Calculated properties

Task: estimate the r2SCAN+rVV10 on rescaled PBEsol geometries result for the open ledge with line direction [11-2] on the (111)-oriented surface of nickel (Ni) (Fm-3m) (not reconstructed, height of one monolayer) (remark: this method missed its lab check).
Answer: step energy per unit length relative to that of the close-packed B step (triangular microfacet), as a ratio 1.23 and formation energy per unit step length extrapolated to the non-interacting step limit from terrace widths between 4.9 and 12.2 Å 207.2 meV/Å